Mg6SbPN2 (P4/mmm), carriers: both / a calculation of masses (PBEsol's bands fitted to HSE06's, with spin-orbit coupling) / complexity factor of the holes in HSE06: 1.4 / assured complexity factor of the holes in HSE06: 1.4 / least vertical distance from the holes' band to the next, near its edge, in HSE06: 0.17 eV